First-principles data

When an O atom (bonded to 3 In; 2.43 Å from the defect) at interstitial H (charge +1; as a hydroxyl; nearest metals In at 2.6 Å, In at 2.7 Å, In at 2.7 Å, Ga at 2.9 Å and In at 3.0 Å) in amorphous In-Ga-Zn-O (In:Ga:Zn = 10:1:1) is calculated with HSE06 on r2SCAN geometries (remark: such values missed their lab check; a learned potential made the glass), the ¹⁷O NMR quadrupolar coupling parameter C_Q is 5.89 MHz.
When an O atom (bonded to 2 Ga and 1 Zn; 3.15 Å from the defect) at an O vacancy holding one H (charge +1; as H on metal; the missing O was bonded to 2 Ga and 2 Zn; nearest metals Ga at 1.8 Å, Zn at 2.0 Å, Ga at 2.5 Å, Zn at 2.7 Å and Zn at 2.9 Å) in a-Ga-Zn-O (cation ratio Ga:Zn = 1:1) is calculated with r2SCAN meta-GGA (remark: not checked against measurements; a learned potential made the glass; without the cell's charged background, about 0.2 eV higher per unit of positive charge; with the core hole its sign may differ), the ΔEB(O 1s, initial state) with respect to the pristine-film O average is -0.39 eV and the O 1s BE shift (initial state only, same atom, defective minus pristine) is 0.01 eV.
When an Al atom (bonded to H and 2 C, and to O of the surface) of intact adsorbed AlHMe2 on (0001)-oriented α-Al2O3 with its surface hydroxylated to 15.3 bridging OH per nm² (0.73 nm⁻² coverage) is calculated with r2SCAN ΔSCF on r2SCAN+rVV10 geometries (remark: its lab check passed, but had no case like this; its calibration, in a metal, may not carry over), the Al 2p3/2 core ionization energy (relative to the vacuum level of the surface with no adsorbate, calibrated using one experimental peak) is 77.09 eV.
When the aqueous cleavage of the Si-O bond of Si(NH2)2(OH)-OSiH3 (a cluster model of silicon oxynitride) by HF2⁻ (3 further explicit waters, etchant at 1 mol/L, associative path) is calculated with PBE0-D3(BJ)/SMD//B3LYP-D4 (remark: this method missed its lab check), the reactant-complex free energy at 25 °C, referenced to the free reactants is 12.0 kJ mol⁻¹, the G(TS1) − G(separated reactants) for Si–F formation at 25 °C is 38.3 kJ mol⁻¹, the Gibbs free energy of the first intermediate (adduct) relative to the separated reactants at 25 °C is -27.2 kJ mol⁻¹, the ΔG of TS2 vs. separated reactants (Si–O formation, 25 °C) is 47.9 kJ mol⁻¹, the Gibbs energy ΔG of the 2nd intermediate (addition complex) relative to the infinitely separated reactants at 25 °C is 29.9 kJ mol⁻¹ and the G(TS3, 2 H transfers) − ΣG(isolated reactants) at 25 °C is 28.3 kJ mol⁻¹.
We ran r2SCAN+rVV10 on isolated zirconium atom on a free-standing hexagonal BN monolayer with a quadruple vacancy, formed by removing one B atom and the three atoms bonded to it (where the atom settles on the sheet) and found that its Bader partial charge of zirconium is 1.45 e, its μ_Zr (Hirshfeld) is 0.00 Bohr magnetons, its total spin moment of the cell is 0 Bohr magnetons, its shortest Zr–B interatomic distance is 2.39 Å and its shortest Zr–N interatomic distance is 2.60 Å.
When the aqueous cleavage of the Si-O bond of Si(CH3)3-OSiH3 (a cluster model of a low-k organosilicate) by H2O2 (keeping its O-O bond) (associative pathway, 3 additional explicit waters, etchant concentration 1 mol/L) is calculated with ωB97M-V/C-PCM//B3LYP-D4 (remark: this method missed its lab check; in ωB97M-V/SMD it lies below a neighboring minimum, so is no barrier from that side), the Gibbs energy change at 25 °C on going from the separated reactants to transition state 1 (Si-O formation accompanied by 2 H transfers) is 147.7 kJ mol⁻¹ and the ΔG‡ of TS2 (Si–O scission with 2 H transfers, 25 °C) measured from the separated reactants is 145.9 kJ mol⁻¹.
When the solution-phase exchange [Ge(OH)5]⁻ + H2O2 ⇄ [Ge(HO2)(OH)4]⁻ + H2O (solvent: water) (ligand, in any protonation state: peroxide) is calculated with PBE0-D3(BJ)/SMD//B3LYP-D4 with no outer waters (remark: not checked against measurements, and ωB97M-V/SMD's mean absolute error on binding constants is 8.1 log units), the log_10 K (25 °C) is 1.6.
We ran DFT (PBEsol) on wurtzite GaN alloyed with Ca and Si at 8.33% and 8.33% of the cation sites, respectively (fully relaxed, single Ga40Ca4Si4N48 SQS, single domain) (remark: the same calculation in r2SCAN+rVV10 missed its lab check) and found that its piezoelectric coefficient d33 is 3.5 pm/V, its piezoelectric coefficient d31 is -1.7 pm/V, its piezoelectric coefficient d15 is -4.2 pm/V and its clamped-film piezoelectric coefficient d33,f along c is 2.39 pm/V.
When an O atom (bonded to 3 In at 2.06 to 2.10 Å) in amorphous InGaZnO4 quenched at 3 K/ps (pristine structure from quench run 7) is calculated with LAK on r2SCAN geometries (remark: such values missed their lab check; a learned potential made the glass), the ¹⁷O NMR quadrupolar coupling parameter C_Q is 4.36 MHz.
We ran transition-state theory on rev-vdW-DF2//r2SCAN+rVV10 on the reaction SiHCl(g) + H* → SiH2Cl* (insertion in a surface bond) at a surface Si atom at a step's edge on hydrogen-covered silicon (001)-2×1 surface containing nonrebonded SB steps (4.73 nm² simulation cell) (remark: not checked against measurements) and found that its log10 of the reaction rate per free site in s⁻¹ from the gas at 1 Torr and 400 °C is 4.3, its log10 of the reaction rate per free site in s⁻¹ from the gas at 1 Torr and 600 °C is 3.7, its log10 of the reaction rate per free site in s⁻¹ from the gas at 1 Torr and 800 °C is 3.3, its log10 of the reaction rate per free site in s⁻¹ from the gas at 1 Torr and 1000 °C is 3.1, its log10(k/s⁻¹) from the adsorbed state at 400 °C is 10.9 and its log10(k/s⁻¹) from the adsorbed state at 600 °C is 11.3.
We ran r2SCAN meta-GGA on antipolar orthorhombic (Pbca) HfO2 doped with 6.25 cat.% La, charge-compensated by oxygen vacancies on 1.56% of the O sites (stress-free, Hf30La2O63 SQS supercell, one configuration) (remark: not checked against measurements) and found that its calculated energy gap (counting any defect levels) is 4.16 eV.
We ran DFT (PBEsol) on randomly distributed substitutional P on Co sites in cobalt in P63/mmc, hexagonal (c = 12.0/100 per lattice site, FM starting guess) and found that its typical P–P nearest-neighbor distance is 2.90 Å, its typical nearest-neighbor distance from P to Co is 2.23 Å and its typical Co–Co nearest-neighbor distance is 2.39 Å.